First-principles data

hexagonal tantalum mononitride (P-6m2), structure type WC, shear plane (0001), shear direction [1-100], constant 8 GPa confining pressure, otherwise relaxed, stress and strain zeroed after hydrostatic loading by RPBE => τ_true(γ = 15.6%) 27.6 GPa, τ_true(γ = 17.5%) 27.0 GPa, τ_true(γ = 21%) 24.3 GPa
gallium(III) arsenide (F-43m), periodically ordered alloy containing 1 Mg_Ga per 8 Ga lattice sites, cell formula Ga7MgAs8, SG F-43m, charge 0, shear plane (111), shear direction [11-2], other σ_ij = 0 by DFT (r2SCAN) => τ_true(γ = 1.4%) 0.34 GPa, τ_true(γ = 3.5%) 0.85 GPa, τ_true(γ = 7%) 1.67 GPa, τ_true(γ = 10.5%) 2.45 GPa, τ_true(γ = 14%) 3.14 GPa, τ_true(γ = 17.5%) 3.73 GPa
Cu (Fm-3m), under a constant hydrostatic tension of 2 GPa, in shear on (111) along [11-2], other stresses relaxed, stress and strain counted from the hydrostatic state by DFT (PBEsol) => τ_true(γ = 1.4%) 0.50 GPa, τ_true(γ = 3.5%) 1.14 GPa, τ_true(γ = 7%) 1.91 GPa, τ_true(γ = 10.5%) 2.32 GPa, τ_true(γ = 12.2%) 2.40 GPa, τ_true(γ = 14%) 2.41 GPa
cubic nickel monoaluminide (Pm-3m), sheared along [-1-11] on (123), cell otherwise free to relax by DFT (PBEsol) => τ_true(γ = 1.4%) 0.69 GPa, τ_true(γ = 3.5%) 1.58 GPa, τ_true(γ = 7%) 2.83 GPa, τ_true(γ = 10.5%) 3.87 GPa, τ_true(γ = 14%) 4.76 GPa, τ_true(γ = 17.5%) 5.54 GPa
cubic titanium mononitride (Fm-3m), sheared along [-1-12] on (111), cell otherwise free to relax by DFT (PBEsol) (remark: past the first instability in r2SCAN) => τ_true(γ = 17.5%) 29.3 GPa, τ_true(γ = 21%) 31.4 GPa, τ_true(γ = 24.5%) 32.2 GPa, τ_true(γ = 28%) 31.6 GPa, τ_true(γ = 31.5%) 30.0 GPa
Si (Fd-3m), ordered alloy with Ge on 1 of 32 Si sites, neutral Si31Ge cell of symmetry I-43m, in shear on (111) along [11-2], other stresses relaxed by DFT (PBEsol) => τ_true(γ = 1.4%) 0.73 GPa, τ_true(γ = 3.5%) 1.77 GPa, τ_true(γ = 7%) 3.27 GPa, τ_true(γ = 10.5%) 4.44 GPa, τ_true(γ = 14%) 5.34 GPa, τ_true(γ = 17.5%) 5.92 GPa
aluminium nitride (P63mc), periodically ordered alloy containing 1 Ga_Al per 4 Al lattice sites, B4 (wurtzite) lattice, electrically neutral P3m1 cell of Al3GaN4, layered ordering with all-Ga (0001) planes, [-12-10] shear deformation on (10-10), all other stresses held at zero by DFT (r2SCAN) => τ_true(γ = 21%) 19.8 GPa, τ_true(γ = 24.5%) 20.3 GPa, τ_true(γ = 26.2%) 20.1 GPa, τ_true(γ = 28%) 19.5 GPa
hexagonal zinc(II) oxide (P63mc), B4 structure, fully relaxed (pure) shear in the (10-10)[0001] system by RPBE => τ_true(γ = 1.4%) 0.52 GPa, τ_true(γ = 3.5%) 1.30 GPa, τ_true(γ = 7%) 2.60 GPa, τ_true(γ = 10.5%) 3.90 GPa, τ_true(γ = 14%) 5.20 GPa, τ_true(γ = 17.5%) 6.48 GPa